DFT results

formula; system; method; remark; threshold recoil energy [eV]; minimum recoil energy for ejection over the removal energy at frozen geometry
rearranged form of amorphous HfO2 with F, then modified (added HF: 6.7 per nm²); recoil ejection of HfF5 from the surface, HfF5 with its shared ligands kicked outward normal to the surface, its Hf bonded to 2 surface F atoms and its F atoms making 3 bonds to surface Hf, Hf 1.62 Å under the uppermost atom, 1.19 nm², 0 K; r2SCAN molecular dynamics; "not checked against measurements; it probably comes clear as an ion, and the cost of making it neutral is counted; may be off, as the trajectory didn't conserve energy well; a learned potential made the glass; the threshold for a recoil of one of its atoms alone could be quite different"; 12.7; 1.00